1. perovskite SrTiO3 with 2 N substituting for O and 1 O vacancy per 8 formula units, lowest arrangement found, stress-free, space group P1, pseudocubic axes a ≤ b ≤ c: LDA (remark: the same calculation in PBEsol on the r2SCAN+rVV10 structure missed its lab check) optical permittivity along a 6.26, optical permittivity along b 6.32, optical permittivity along c 6.59
2. Ba-doped SrTiO3 perovskite (1 Ba replacing Sr per 4 f.u.), (110) film at 0% biaxial strain, space group Pm, pseudocubic axes a ≤ b: PBEsol (remark: the same calculation in PBEsol on the r2SCAN+rVV10 structure missed its lab check; for one orientation of the dopants) optical permittivity along a 6.13, optical permittivity along b 6.13, optical permittivity along c 6.18
3. rutile TiO2 with 4 La for Ti and 2 O vacancies in 8 formula units, lowest arrangement found, stress-free, space group Cc, the ideal rutile cell's axes a ≤ b: PBEsol on r²SCAN+rVV10 geometries (remark: this method missed its lab check; the rutile cell is probably only metastable; the rutile cell is partly reconstructed) optical permittivity along a 4.90, optical permittivity along b 4.90, optical permittivity along c 5.17
4. rutile TiO2 with 2 Zr for Ti in 8 formula units, one quasi-random cell, stress-free, space group P1, the ideal rutile cell's axes a ≤ b: PBEsol on r²SCAN+rVV10 geometries (remark: this method missed its lab check) optical permittivity along a 6.49, optical permittivity along b 6.50, optical permittivity along c 7.65
5. Ruddlesden-Popper Sr2TiO4 with 1 La_Sr + 1 Sc_Ti in a supercell of 4 formula units, lowest arrangement found, stress-free, space group P1, the ideal Ruddlesden-Popper cell's axes a ≤ b: LDA (remark: the same calculation in PBEsol on the r2SCAN+rVV10 structure missed its lab check) optical permittivity along a 4.95, optical permittivity along b 4.97, optical permittivity along c 4.76